{"formula": "Ag3Au3H4F2", "sg": "Cm", "xc": "TASK", "hole mass (harmonic mean over directions) [m_e]": 0.757}
{"formula": "BiSb3S4F4", "sg": "Pm", "xc": "HSE06+D3(BJ)", "remark": "doubtful", "hole mass (harmonic mean over directions) [m_e]": 1.263}
{"formula": "KLiZrF6", "sg": "P312", "xc": "DFT-HSE06", "remark": "doubtful", "hole mass (harmonic mean over directions) [m_e]": 7.581}
{"formula": "K2AgOBr", "sg": "P4/mmm", "xc": "DFT-r2SCAN", "remark": "doubtful", "hole mass (harmonic mean over directions) [m_e]": 1.446}